First-principles data

## Ba$_2$SnTeS$_5$ (Cmc2$_1$, no. 36)
r2SCAN+rVV10 results
states at Fermi level with spin-orbit coupling: 0.11 per eV per atom

## NiPt6Cu5 (P2/m)
r²SCAN results
states at Fermi level with spin-orbit coupling: 0.69 per eV per atom
cohesive energy with spin-orbit coupling: 4.71 eV/atom